First-principles data

With HSE06, we obtain for a nearest-neighbor C(N)–B(Si) pair in β-Si3N4 (minimum-energy configuration at every charge state) (remark: the supercell may bias an open shell's anisotropy; not checked against measurements) a dE_f/dε_∥ ((001) biaxial strain, tension positive, charge state +1, E_F = E_VBM) of -205 meV/%, a strain derivative of the defect formation energy for uniaxial stress along [100] (tensile strain positive), charge state +1, E_F at the VBM, minimum over defect orientations of -82 meV/% and a max. dE_f/dε over orientations (uniaxial stress ∥ [100], tensile ε > 0, q = +1, E_F = E_VBM) of -21 meV/%.
With r2SCAN, we obtain for C on N's site in a stack of monoclinic ZrO2(010) between TiN(001) electrodes with 5.5 more O per nm² (at interface 1 in the electrode's terminating plane, bound to 5 Ti, defect density 9.2×10¹³ per cm²) (remark: one site in one model; not checked against measurements) a formation energy for an electron chemical potential equal to the electrode Fermi level, using graphite and gas-phase N2 molecules as references of 2.38 eV.